crystal & space group & system & method & result \\
\hline
Hf4Sn2SiGeO16 & Pmmm & -1% uniaxial strain along [010] & GGA-PBE & maximum first-shell bond length around silicon 1.910 Å; strain averaged over the two transverse directions 0.186 % \\
K$_{2}$BaSi$_{4}$ & Ima2 & +1.6% uniaxial strain along [010] & GGA-PBE & maximum first-shell bond length around silicon 2.469 Å; strain averaged over the two transverse directions -0.541 % \\
Sn$_{2}$GeSiO$_{8}$ & Pm & -1.5% biaxial strain in the (001) plane & GGA-PBEsol & maximum first-shell bond length around silicon 1.883 Å; strain perpendicular to the (001) plane 1.723 % \\
ordered Si$_{0.5}$Ge$_{0.5}$ & P2/c & +1.5% biaxial strain in the (001) plane & GGA-PBE & maximum first-shell bond length around silicon 2.814 Å; strain perpendicular to the (001) plane -0.639 % \\
Si$_{4}$CGe$_{3}$ & Amm2 & -1.6% uniaxial strain along [010] & GGA-PBEsol & maximum first-shell bond length around silicon 2.307 Å; strain averaged over the two transverse directions 0.407 % \\
Ta5Pt3Si8 & Pm & +2.25% biaxial strain in the (001) plane & r²SCAN & maximum first-shell bond length around silicon 3.150 Å; strain perpendicular to the (001) plane -2.311 % \\
ZrSiC2 & Cm & at 3 GPa & GGA-PBE & maximum first-shell bond length around silicon 2.018 Å; relative volume change -1.610 % \\
TiSi2O6 & C222 & -2% biaxial strain in the (001) plane & GGA-PBE & maximum first-shell bond length around silicon 1.630 Å; strain perpendicular to the (001) plane 2.450 % \\
NbTi$_{3}$Si$_{8}$ & Pmm2 & +2% uniaxial strain along [100] & GGA-PBEsol & maximum first-shell bond length around silicon 3.076 Å; strain averaged over the two transverse directions -0.541 % \\
MoCrSi$_{2}$ & P2$_{1}$ & -0.8% biaxial strain in the (001) plane & GGA-PBEsol & maximum first-shell bond length around silicon 3.050 Å; strain perpendicular to the (001) plane 0.581 % \\
Sn3Si5 & C2/c & -3.6% uniaxial strain along [100] & GGA-PBE & maximum first-shell bond length around silicon 2.631 Å; strain averaged over the two transverse directions 0.766 % \\
ordered Sn$_{0.5}$Si$_{0.5}$O$_{2}$ & Cmmm & +2% biaxial strain in the (001) plane & GGA-PBEsol & maximum first-shell bond length around silicon 1.860 Å; strain perpendicular to the (001) plane -1.243 % \\
HfTi3Ge2Si6 & P2 & at 12 GPa & GGA-PBE & maximum first-shell bond length around silicon 3.249 Å; relative volume change -7.465 % \\
GeSi$_{2}$ & C2/m & +2.4% uniaxial strain along [100] & GGA-PBEsol & maximum first-shell bond length around silicon 2.419 Å; strain averaged over the two transverse directions -0.423 % \\
Mg$_{2}$GeSiN$_{4}$ & P2$_{1}$ & +1% biaxial strain in the (010) plane & GGA-PBEsol & maximum first-shell bond length around silicon 1.776 Å; strain perpendicular to the (010) plane -0.648 % \\
Ge$_{2}$Si & C2/m & at 4 GPa & GGA-PBE & maximum first-shell bond length around silicon 2.397 Å; relative volume change -4.952 % \\
TiGeSi & F222 & +1.5% uniaxial strain along [100] & GGA-PBEsol & maximum first-shell bond length around silicon 2.846 Å; strain averaged over the two transverse directions -0.226 % \\
ordered PtSi$_{0.25}$Ge$_{0.75}$ & Pm & -1% biaxial strain in the (010) plane & GGA-PBEsol & maximum first-shell bond length around silicon 2.622 Å; strain perpendicular to the (010) plane 1.245 % \\
Sn$_{3}$Ge$_{2}$Si & Cm & -2.4% uniaxial strain along [100] & r²SCAN & maximum first-shell bond length around silicon 2.609 Å; strain averaged over the two transverse directions 0.480 % \\
ordered Si$_{0.5}$Sn$_{0.5}$ & C2/c & -0.5% biaxial strain in the (001) plane & GGA-PBE & maximum first-shell bond length around silicon 2.625 Å; strain perpendicular to the (001) plane 0.427 % \\
CoPt$_{3}$Si$_{8}$ & Cmmm & +1.5% uniaxial strain along [001] & GGA-PBE & maximum first-shell bond length around silicon 2.975 Å; strain averaged over the two transverse directions -0.540 % \\
NbW$_{2}$Si$_{6}$ & C222 & +2% uniaxial strain along [100] & GGA-PBEsol & maximum first-shell bond length around silicon 2.777 Å; strain averaged over the two transverse directions -0.331 % \\
ordered Ge$_{0.25}$Si$_{0.75}$ & Cm & -2% biaxial strain in the (001) plane & GGA-PBEsol & maximum first-shell bond length around silicon 2.403 Å; strain perpendicular to the (001) plane 0.948 % \\
ordered Zr$_{0.5}$Ti$_{0.5}$Si$_{2}$ & Amm2 & - & GGA-PBEsol & maximum first-shell bond length around silicon 3.076 Å \\
NbTi3Si4 & Pmmm & +0.75% biaxial strain in the (100) plane & GGA-PBE & maximum first-shell bond length around silicon 2.951 Å; strain perpendicular to the (100) plane -0.665 % \\
ordered TiSi$_{0.625}$Ge$_{0.375}$ & P2/m & +3% uniaxial strain along [001] & GGA-PBEsol & maximum first-shell bond length around silicon 3.040 Å; strain averaged over the two transverse directions -1.078 % \\
Ni4GeSi & Pmc21 & -1.6% biaxial strain in the (100) plane & GGA-PBEsol & maximum first-shell bond length around silicon 2.646 Å; strain perpendicular to the (100) plane 1.547 % \\
Li$_{2}$Si$_{2}$O$_{5}$ & Ccc2 & +1% biaxial strain in the (001) plane & GGA-PBEsol & maximum first-shell bond length around silicon 1.667 Å; strain perpendicular to the (001) plane -0.583 % \\
FeB-type TiSi & - & +2% uniaxial strain along [100] & GGA-PBE & maximum first-shell bond length around silicon 2.799 Å; strain averaged over the two transverse directions -0.519 % \\
SnSi3C2Ge2 & Amm2 & at 1.5 GPa & GGA-PBEsol & maximum first-shell bond length around silicon 2.026 Å; relative volume change -1.356 % \\
GeSi3O8 & C2 & +1.5% biaxial strain in the (001) plane & GGA-PBE & maximum first-shell bond length around silicon 1.648 Å; strain perpendicular to the (001) plane -0.045 % \\
Sn$_{3}$Si$_{2}$C$_{3}$ & Amm2 & - & GGA-PBE & maximum first-shell bond length around silicon 2.700 Å \\